Simulation summary

When the reaction Zr-O + H2O → Zr-OH + H-O of one molecule with one Zr-O bond in ZrO2 in non-crystalline form (for one 1.96 Å Zr–O bond selected for low product energy, attacked Zr coordinated by 6 O, leaving O by 2 Zr, Zr–O–Zr angle 146°) is calculated with r2SCAN+rVV10 (remark: this method missed its lab check on reaction energies; a learned potential made the glass; other bonds change too; the search is unsure in glasses with a metal; the attacked bond doesn't fully break), the net reaction energy E_rxn (reference: molecule in vacuum and empty glass matrix, negative values favorable) is -1.26 eV.